DFT results

PBEsol run on Mn3Ge2 (space group R-3m), (10-11) surface, 4.2 Å film (remark: doubtful) finished: mean distance to the nearest neighbour = 2.363 Å, distance between the film's outermost nuclei = 3.520 Å, shortest distance between two atoms = 2.320 Å
OFR2 run on PdPtSi (space group Pm, #6), As-for-Si substitution (As_Si) (site 3 of 3), 1 in 12 (remark: doubtful: it includes the strain energy of another functional's geometry) finished: substitution energy = 1.44 eV
r2SCAN run on CuPt₅Co₄ (space group P4/mmm, #123), (110) surface, 7.6 Å film finished: mean distance to the nearest neighbour = 2.600 Å, distance between the film's outermost nuclei = 5.747 Å, shortest distance between two atoms = 2.582 Å
HISS run on CdZr (space group P4/nmm, #129), (101) surface, 8.7 Å film finished: density of states within about 0.2 eV of the Fermi level = 0.681 states/eV per atom
optPBE-vdW run on AgRhTe₄ (space group P2/m, #10), Cd-for-Ag substitution (Cd_Ag), 1 in 4 (remark: doubtful: it includes the strain energy of another functional's geometry) finished: substitution energy = -0.27 eV
PBEsol run on Mn7CrCo4Ge4 (space group P-43m) (remark: doubtful) finished: density of states within about 0.4 eV of the Fermi level = 0.687 states/eV per atom, spin polarisation near the Fermi level = 58.38 %, largest spin moment on one atom = 2.648 μB, energy of mixing from Cr2CoGe and Mn2CoGe in the F-43m structure = -16.59 meV/atom
LDA run on AcHO₂ (space group P2₁/m, #11), (100) surface, 4.3 Å film (remark: doubtful: it includes the strain energy of another functional's geometry) finished: surface energy = 0.62 J/m²
PBEsol run on Ta₂HfN (space group P4/nmm, #129), Sn-for-Hf substitution (Sn_Hf), 1 in 8 finished: density of states within about 0.4 eV of the Fermi level = 0.686 states/eV per atom
MACE-MPA-0 (machine-learned potential) run on Ba2GeO4 (space group I4/mmm) finished: volume = 15.4 Å³ per atom
PBEsol+D3(BJ) run on ordered Mg₀.₂₅Zn₀.₇₅S₀.₂₅Te₀.₇₅ (space group Pm, #6) (remark: doubtful: it includes the strain energy of another functional's geometry) finished: formation energy = -0.51 eV per atom
MACE-MPA-0 (machine-learned potential) run on Mo₃NbHf₂ (space group R-3m, #166), neutral Nb-on-Mo antisite (Nb_Mo), 24-atom cell, from the pure elements finished: formation energy = 0.33 eV
PBEsol run on AlAuLa (space group Imm2, #44), (100) surface, 6.9 Å film finished: density of states within about 0.2 eV of the Fermi level = 0.771 states/eV per atom
PBEsol run on MnGa2O4 (space group Fd-3m) (remark: not the ground state) finished: mean electron effective mass = 0.17 electron masses
r2SCAN run on Pb₇S₂Se₂Te₃ (space group P-1, #2), (100) surface, 8.9 Å film finished: electron affinity = 4.03 eV
MACE-MPA-0+D3(BJ) (machine-learned potential) run on Ga2GeS (space group I-42d) finished: formation energy = -0.31 eV per atom
mBEEF run on AlZnY₂ (space group Fm-3m, #225), (110) surface, 12.6 Å film finished: density of states within about 0.2 eV of the Fermi level = 0.894 states/eV per atom